Computed values

CH<sub>2</sub>C(OH)CHCO/Rh(100) / rev-vdW-DF2 / zero-point energy change on adsorption (ΔZPE) 0.01 eV / total net Bader charge summed over the adsorbate atoms -0.60 e / adsorption-induced work function change at a coverage of one adsorbate per 1.16 nm² -0.54 eV / highest harmonic vibrational frequency of the adsorbate 3327 cm⁻¹
fully passivated Si(100)-2×1 with one NH<sub>2</sub> on each dimer atom along one side of the row and one H on each along the other, band of the Si-N stretch of NH2 bonded to Si (2 modes per cell) at the reacting site before the step N-H* + Hf(NEtMe)4 → N-Hf(NEtMe)3* + HNEtMe, 1.2 nm² cell / r2SCAN+rVV10 / harmonic vibrational frequency of the band's lowest mode 799 cm⁻¹ / harmonic vibrational frequency of the band's highest mode 811 cm⁻¹
α-cristobalite SiO<sub>2</sub>(101) surface with 4.9 single silanol groups per nm², C atom (in C12H29O4Zr; bonded to H, O and 2 C; C-O 1.40 Å, C-C 1.52 Å; one of 3 alike) of reacted Zr(OiPr)4 (turned into C12H29O4Zr (with H from the slab, on O)), coverage 0.61 per nm² / HSE06 ΔSCF on r2SCAN+rVV10 geometries (remark: not checked against measurements; other products may be lower) / core-level C 1s binding-energy shift (relative to C bonded to H, O and 2 C in gaseous Zr(OiPr)4) -0.37 eV
HfO2 in Pca21, Ta on Hf's site next to Zr on Hf's site, charge 0, spin 1/2, about C1 symmetry, nucleus: O with 3 Hf at 2.03 to 2.14 Å, 3.47 Å from the atom with the most spin / hybrid DFT (HSE06) (remark: the electron may be partly the host's own) / p-orbital spin population in the atom's PAW sphere 0.003 electrons
H/Si<sub>0.5</sub>Ge<sub>0.5</sub>(100)-(2×1) with two H per dimer, one on each atom, C atom (in C4H9O; bonded to O and 3 C) of reacted tBuOH (split into C4H9O (on Si) and H (on Ge)), coverage 0.82 per nm² / r2SCAN ΔSCF on r2SCAN+rVV10 geometries (remark: not checked against measurements; one random arrangement of the alloy; other products may be lower) / core-level C 1s binding-energy shift (relative to C bonded to O and 3 C in gaseous tBuOH) -0.86 eV / initial-state part of the C 1s shift (relative to C bonded to O and 3 C in gaseous tBuOH) 0.71 eV / final-state (screening) part of the C 1s shift (relative to C bonded to O and 3 C in gaseous tBuOH) -1.57 eV
short-circuited Ru(0001)/Hf<sub>0.5</sub>Zr<sub>0.5</sub>O<sub>2</sub>(111)/Ru(0001) capacitor with a polar Pca2_1 film, 6 cation planes thick, ordered alloy, hcp Ru strained to fit the film, abrupt single-domain model, polarization counted from cubic fluorite, polarized from bottom to top, with one added O atom just under cation plane 6 from the bottom (by its place in the cubic fluorite), one per 45 Å², neutral cell, planes counted from the interface that the polarization points away from / r2SCAN+rVV10 (remark: not checked against measurements; the added atom left the layer that it was put in) / out-of-plane polar offset Δz(cation–anion) at cation plane 1 0.17 Å / out-of-plane polar offset Δz(cation–anion) at cation plane 2 0.20 Å / out-of-plane polar offset Δz(cation–anion) at cation plane 3 0.19 Å / out-of-plane polar offset Δz(cation–anion) at cation plane 4 0.20 Å / out-of-plane polar offset Δz(cation–anion) at cation plane 5 0.19 Å / out-of-plane polar offset Δz(cation–anion) at cation plane 6 0.22 Å
(0001)-oriented β-Si<sub>3</sub>N<sub>4</sub> with surface concentrations of 6.0 × 10¹⁴ NH<sub>2</sub>/cm² and 6.0 × 10¹⁴ NH/cm², C atom (in a molecule with no bond to the surface; bonded to 2 H, O and C; one of 4 alike) of intact adsorbed Si(OEt)4, coverage 0.67 per nm² / r2SCAN ΔSCF on r2SCAN+rVV10 geometries (remark: its lab check passed, but had no case like this) / C 1s core ionization energy (relative to the vacuum level of the surface with no adsorbate, calibrated using one experimental peak) 291.03 eV
free-standing (111) slab of polar orthorhombic (Pca21) ZrO<sub>2</sub> with 6 cation layers, polar axis c, with 1 × (OH⁻ added on the positive face and H⁺ added on the negative face), doped with 2 N for O and 1 O vacancy per 46 Å² cell, dopants in the outermost cation layer at the polarization's negative face / PBEsol on r2SCAN+rVV10 geometries (remark: not checked against measurements; includes a lasting rearrangement of the host) / energy to dissolve nitrogen, consuming NH<sub>3</sub> and producing H<sub>2</sub>O 2.201 eV per N
4H-SiC, substitutional magnesium on the silicon site complexed with substitutional phosphorus on the silicon site, 4H polytype, charge +1, C1 symmetry, atom: the defect's P, with 4 C as neighbours / HSE06 at r2SCAN's lattice / highest local vibrational mode (LVM) frequency with only this atom allowed to move 569 cm⁻¹
amorphous In-Ga-Zn oxide (In:Ga:Zn = 2:3:1), O atom (bonded to 2 In, 1 Ga and 1 Zn at 1.85 to 2.24 Å), defect-free, quenched sample 3 / r2SCAN with semicore states (remark: such values missed their lab check; a learned potential made the glass) / NQCC C_Q for ¹⁷O -2.66 MHz
2H-AlN, substitutional carbon on the nitrogen site complexed with substitutional titanium on the aluminum site, charge +1, spin 1/2, about C3v symmetry, nucleus: Al with 3 N at 1.87 to 1.89 Å and 1 C at 1.98 Å, 1.98 Å from the atom with the most spin, mean of 3 alike / hybrid DFT (HSE06) (remark: the isotropic part lacks core polarization) / principal ²⁷Al hyperfine coupling of smallest magnitude -15.9 MHz / aluminum-27 A-tensor principal value ranked second by magnitude -21.9 MHz / principal ²⁷Al hyperfine coupling of largest magnitude -22.9 MHz
amorphous In-Ga-Zn oxide (In:Ga:Zn = 3:1:1), O atom (bonded to 2 In and 2 Ga; to 2 In and 1 Ga without the defect; 2.86 Å from the defect) at interstitial H (charge -1; as H on metal; nearest metals Zn at 1.6 Å, In at 1.9 Å, In at 3.0 Å, In at 3.4 Å and In at 3.5 Å) / DFT (r2SCAN) (remark: not checked against measurements; a learned potential made the glass; usually not the lowest form at this charge; without the cell's charged background, about 0.2 eV higher per unit of positive charge; with the core hole its sign may differ) / O 1s BE shift (initial state only) vs. mean O BE of the defect-free film -0.12 eV / initial-state oxygen 1s core-electron binding energy minus that of the same atom without the defect 0.23 eV